Compound  Space group  Case  Functional  Remark  Result
TiSe2  No. 166  -  vdW-DF2  -  stiffness matrix element C13 9.04 GPa; stiffness matrix element C33 31.16 GPa; stiffness matrix element C44 2.00 GPa; polycrystalline Poisson's ratio ν (Hill average) 0.316
Si2GeSn  No. 25  (001) plane strained biaxially by +3%  DFT (r2SCAN)  -  a-axis length 4.182 angstrom; b lattice parameter 4.203 angstrom; unit cell dimension c 5.665 angstrom; volumetric mass density 4.128 g cm⁻³; mean NN distance 2.486 angstrom; shortest Ge–neighbor distance in the first coordination shell 2.473 angstrom
ZnHg2PbTe4  No. 115  -  DFT (PBEsol)  -  formation energy from the elements -0.2 eV per atom
Al4Ru5Nb  No. 123  -  DFT (r2SCAN)  -  density of states N(E) averaged over approximately E_F ± 0.2 eV 0.571 states/eV per atom; Voigt–Reuss–Hill shear modulus 117.3 GPa; Young's modulus (Voigt–Reuss–Hill average) 299.6 GPa; stiffness matrix element C11 372.9 GPa; stiffness matrix element C12 147.3 GPa; stiffness matrix element C13 147.9 GPa
Cs2NaVI6  P-3m1  +3% shear strain between [1-100] and [0001]  DFT (PBEsol)  doubtful: the average over energy may be far from the value at the Fermi level itself, and can even change the other way  density of states N(E) averaged over approximately E_F ± 0.2 eV 0.705 states/eV per atom
SnTi4SiC2  No. 187  uniaxially strained by +0.5% along [11-20]  v2-sregTM  -  density of states N(E) averaged over approximately E_F ± 0.2 eV 0.408 states/eV per atom
Sn3AlLa12  No. 123  -  DFT (r2SCAN)  -  density of states N(E) averaged over approximately E_F ± 0.4 eV 1.156 states/eV per atom
InBi2O4F  No. 12  (001)-plane biaxial strain: +1.6%, cell clamped out of plane  DFT (r2SCAN)  -  mean NN distance 2.290 angstrom; shortest O–neighbor distance in the first coordination shell 2.220 angstrom; first-shell O bond distance (max.) 2.499 angstrom